crystal  method  result
Bi₂O₂S(011) (Pnnm)/PbTiO₃(100) (P4mm) heterojunction  r2SCAN+rVV10 with HSE06 band edges  valence band offset ΔEv (positive if lower in PbTiO₃) 0.19 eV
I4/mmm CaO2(001) on R-3c Ga2O3(01-12)  r2SCAN+rVV10 with HSE06 band edges  valence band offset ΔEv (positive if lower in Ga₂O₃) 1.42 eV; conduction band offset ΔEc (positive if lower in Ga₂O₃) 1.90 eV